DFT results

## Na2AuCoO4 (Amm2), (010) surface, 5.4 Å film
PBEsol+U results
remark: not the ground state
largest spin moment on one atom: 1.737 μB